1. InDy6Pr17O36 (P1, #1): r2SCAN (remark: 4f moments left out) total magnetic moment per atom 0.0 μB per atom
2. CdCaO2 (R-3m, #166): r²SCAN+rVV10 total magnetic moment per atom 0.0 μB per atom